First-principles data

## Sc6GaTe3S2 in C2/m, no. 12
DFT (r2SCAN) results
5s-projected electron count per Te site in the occupied bands: 1.7
band center ε_5s − E_F of occupied Te states: -12.43 eV
5p-projected electron count per Te site in the occupied bands: 4.7
band center ε_5p − E_F of occupied Te states: -4.02 eV
3p-projected electron count per S site in the occupied bands: 4.8
band center ε_3p − E_F of occupied S states: -5.43 eV

## Lu2O2(CO3) in Cmcm
DFT (r2SCAN) results
conduction-band density-of-states effective mass: 2.1 mₑ
effective conduction band density of states (300 K): 7.4e+19 cm^-3
E_CB2 − E_CB1: 0.00 eV
hole effective mass m_h*: 1.9 mₑ
m_dh*: 3.3 mₑ
hole effective density of states (Nv) at 300 K: 1.5e+20 cm^-3

## MgFeRh in P4/nmm, no. 129
DFT (r2SCAN) results
unscreened free-electron (Drude) plasma energy: 4.79 eV
lowest of the three principal unscreened plasma energies: 4.70 eV
energy of the lowest-lying plasmon: 9.11 eV
total solar absorptance of an opaque surface: 42 %
VLT (10 nm film): 20 %
width of the photon-energy range with hyperbolic dispersion: 0.00 eV

## K2YBiTe4 in P2/m
r2SCAN+rVV10 results
convex hull distance ΔE_hull: 4 meV/atom
cohesive energy of the solid: 3.54 eV atom⁻¹
density: 5.15 g/cm^3
formation energy with SOC: -1.156 eV atom⁻¹

## KCuBr2 in Cmcm
r2SCAN+rVV10 shifted to the HSE06 gap results
a-axis refractive index at 589 nm: 1.93
index of refraction along b at a wavelength of 589 nm: 1.90
refractive index n in the crystallographic c direction at λ = 589 nm: 1.90

## Y6PdGe2 in P-62m, no. 189
DFT (r2SCAN) results
V_zz at the Pd nucleus: 11.2 ×10²¹ V/m²
Pd quadrupolar asymmetry parameter η_Q: 0.00
absolute value of eQV_zz/h at the palladium nucleus: 178 MHz
position of the highest-frequency peak in the palladium NQR spectrum: 53.5 MHz
V_zz at the Ge nucleus: 2.48 ×10²¹ V/m²
Ge quadrupolar asymmetry parameter η_Q: 0.00

## SrAg2Zn2 in P4/nmm, no. 129
DFT (r2SCAN) results
mean Bader atomic volume of strontium: 20.0 Å3
mean Bader atomic volume of silver: 25.3 Å3
mean Bader atomic volume of zinc: 19.0 Å3

## S4Br2O15 in P1, no. 1
r2SCAN+rVV10 results
electron band mass: 1.50 mₑ